First-principles data

trisilylamine adsorbed on bare hexagonal La2O3(0001), coverage 0.83 per nm², intact by r2SCAN+rVV10 (remark: not checked against measurements) => E_slab+ads − E_slab − E_ads,free -1.39 eV
CH2CHCHCH2/MoSi2(10-11) (hexagonal phase, Si termination) by rev-vdW-DF2 (remark: this method missed its lab check) => chemisorption or physisorption energy (negative if bound) -1.56 eV, reaction energy of formation from gaseous CH4 and gaseous H2 3.21 eV
SiH4 adsorbed on Si-terminated Mo3Si(110) precovered with 3.7 N(CH3)2 per nm², 1.35 nm² cell by rev-vdW-DF2 (remark: this method missed its lab check on clean surfaces; the search may have missed a lower arrangement of the layer) => chemisorption or physisorption energy (negative if bound) -1.03 eV, ΔΔE_ads vs. clean surface (positive = weaker binding) 0.36 eV
SiH3CH3 adsorbed on Si-terminated PtSi(011) (axes b < a < c) precovered with 3.8 CH3 per nm², surface cell area 1.58 nm² by r2SCAN+rVV10//rev-vdW-DF2 (remark: the same calculation in rev-vdW-DF2 missed its lab check on clean surfaces) => chemisorption or physisorption energy (negative if bound) -0.34 eV, ΔΔE_ads vs. clean surface (positive = weaker binding) -0.02 eV
SiH2Cl2 adsorbed on the clean IrO2(110) surface, non-dissociative adsorption, θ = 0.83 nm⁻² by r2SCAN+rVV10 (remark: this method missed its lab check; the thin slab distorts; at best metastable, as a reacted form is lower in r2SCAN+rVV10) => E_slab+ads − E_slab − E_ads,free -2.05 eV
NH2 on α-quartz SiO2(0001) with 9.7 F per nm², non-dissociative adsorption, θ = 0.70 nm⁻² by RPBE-D3//r2SCAN+rVV10 (remark: not checked against measurements) => E_slab+ads − E_slab − E_ads,free -0.27 eV
Mo(PhMe)2 adsorbed on Mo(110) precovered with 9.1 O per nm², surface cell area 1.75 nm² by rev-vdW-DF2 (remark: this method missed its lab check on clean surfaces; includes a transfer of charge that depends on the cell, and is probably overstated) => chemisorption or physisorption energy (negative if bound) -1.63 eV
BF3 on the bare (110) surface of rutile SnO2, non-dissociative adsorption, θ = 0.78 nm⁻² by ωB97M-V//r2SCAN+rVV10 (remark: not checked against measurements; depends on the slab's thickness; at best metastable, as a reacted form is lower in r2SCAN+rVV10) => E_slab+ads − E_slab − E_ads,free -1.05 eV